H_fcc/Ru(0001) at θ_H = 1, intact adsorbed O3, areal coverage of 0.99 per square nanometer; r²SCAN on r²SCAN+rVV10 geometries (remark: at best metastable, as a reacted form is lower; a bond of the surface opens); work function Φ of the adsorbate/substrate system: 5.47 eV